C6H8O4 (P1), P = 4 GPa by rev-vdW-DF2 (remark: doubtful) → electron effective mass 2.44 m_e
Ga1 Rh1 (P213), +1% isotropic strain within the (001) plane by r²SCAN → energy relative to the unstrained cell 2.264 meV/atom, mean in-plane stress, positive in tension 2.756 GPa
Co1 S1 Se1 Ti3 Zr3 (P-6) by SG4 → density of states within about 0.2 eV of the Fermi level 0.733 states/eV per atom
Cr1 Nb7 (I4/mmm) by r²SCAN → density of states within about 0.2 eV of the Fermi level 1.299 states/eV per atom
PbRh2S6 (P-31m) by HSE → formation energy -0.25 eV/atom
NbPdNi2Si4 (Pm) by SevenNet-l3i5 (machine-learned potential) → volume 13.6 Å³/atom
ZnRhTe (F-43m), on the lattice of MnRhTe by GGA-PBEsol → elastic constant C44 23.27 GPa, Poisson's ratio (Hill average) 0.422, longitudinal speed of sound in a polycrystal 4.264 km/s, transverse speed of sound in a polycrystal 1.563 km/s, elastic Debye temperature 199.6 K
Cu2 Rh1 (Cmcm) by LDA → volume 11.9 Å³/atom